DFT results

According to r2SCAN+rVV10, one adsorbed Pt atom on an Mg(0001) substrate has an adatom–Mg bond length (shortest) at the lowest-barrier diffusion transition state of 2.47 Å, a Δz from the clean surface's topmost atom, at the saddle point of the hop with the lowest activation energy of 1.53 Å and a magnitude of the adatom's Hirshfeld spin moment at the transition state of the lowest-barrier hop of 0.00 μ_B.
According to r2SCAN, interstitial O at the Sb core of the 30° Shockley partial in GaSb (space group F-43m) (Burgers vector 1/6⟨112⟩, line along ⟨110⟩, glide plane (111), core structure: glide set, with its core atoms paired along the line, one defect per 17.3 Å of line) has a shortest interatomic distance from O in the bulk crystal (charge state 0) of 1.81 Å, a Löwdin partial charge of O in the bulk for the 0 charge state of -0.79 e and a defect-induced volume change upon relaxation in the bulk, charge 0 of 14.4 Å3.
At the rev-vdW-DF2 level, CH3 adsorbed on Al-terminated RuAl(100) precovered with 6.5 CH3 per nm² (1.07 nm² cell) (remark: the layer rearranges into a higher form than its reference, and a lower one may exist) shows a shortest C–Al bond length between adsorbate and surface of 1.99 Å and a d(C–H) in the adsorbate of 1.10 Å.
At the HSE06 level, vanadium (V, which isn't a vacancy) on Si's site next to interstitial C in 4H-SiC (space group P63mc) (4H polytype, charge +1, spin 1, on the quasi-cubic site of Si, about C3v symmetry, nucleus: C with 1 C at 1.32 Å and 1 V at 1.75 Å, part of the defect, 1.75 Å from the atom with the most spin) (remark: the ground state is unsure) shows a carbon-13 contact hyperfine coupling of -2.04 MHz, a ¹³C anisotropic hyperfine parameter b (A∥ = a + 2b) of -6.82 MHz, a spin density integrated over the atom's Voronoi cell of 0.374 electrons, a site-projected net spin of s character (PAW sphere) of 0.006 electrons and a p-projected spin magnetization within the atom's PAW sphere of 0.179 electrons.